calcium gold nitride (Ca2AuN) (space group Cmcm, orthorhombic), (110) face, 3.4 Å slab
functional: DFT-PBEsol
computed smallest direct gap: 0.703 eV

HgGeSb2 (space group I-42d, tetragonal), (110) face, 4.5 Å slab
functional: DFT (LDA)
computed smallest direct gap: 0.452 eV